Computed values

| crystal | space group | theory | result |
|---|---|---|---|
| Zn3GaAlSe6 | R3 | DFT-r2SCAN | Ga quadrupolar coupling magnitude 5.94 MHz; highest nuclear quadrupole resonance frequency of gallium 2.97 MHz; aluminum electric field gradient (V_zz) 0.159 ×10²¹ V/m²; EFG asymmetry parameter η at the Al site 0.00; Al quadrupolar coupling magnitude 0.565 MHz; highest nuclear quadrupole resonance frequency of aluminum 0.170 MHz |
| Ba2PtSnO6 | R-3m | r2SCAN + spin-orbit coupling | valence-band spin splitting 0.00 meV; α (VB spin splitting) 0.00 eV Å; conduction-band spin splitting 0.00 meV; spin-splitting parameter α of the conduction band 0.00 eV Å |
| YPSe3S | P-1, No. 2 | r2SCAN+rVV10 | density-of-states mass m_d* for holes 3.2 m0; hole effective density of states (Nv) at 300 K 1.5e+20 cm^-3; energy offset between the first and second valence bands 0.01 eV |
| PdVO4 | I41md | DFT-r2SCAN | maximum sphere-projected spin moment 0.64 μ_B; energy difference E_non-AM − E_AM between the most stable non-altermagnetic and altermagnetic orders -23 meV per magnetic atom |